DFT results

compound & method & remark & binding energy of the free neutral atom to the sheet (positive if bound) [eV] \\
\hline
single W interstitial in the interior of a freestanding, 2% biaxially tensile-strained 2H-WS$_2$ monolayer & r²SCAN+rVV10 & the same atoms are lower as another defect; not checked against measurements & 3.28 \\
an adatom of Ge on free-standing monolayer 2H-WSe2 & rev-vdW-DF2 & not checked against measurements & 1.09 \\
adsorbed Ti atom on an isolated single layer of 2D arsenic in the buckled honeycomb phase & HSE06 & depends on the cell's size; not checked against measurements & 3.12 \\
an adatom of Y on free-standing monolayer 2H-MoTe2 & r²SCAN+rVV10 & not checked against measurements & 2.02 \\